{"formula": "tetragonal SnGe5Si2", "sg": "I-4, No. 82", "case": "Sb-on-Sn substitution, 1 in every 5 substituted", "xc": "PBEsol", "substitution energy [eV]": 0.6}